Simulation summary

With r2SCAN+rVV10, we obtain for fluorobenzoic acid in P2₁, No. 4 an E_f of -0.38 eV/atom.

With r2SCAN+D3(BJ), we obtain for YSeCl in Pmmn, No. 59 an E_f of -2.42 eV/atom.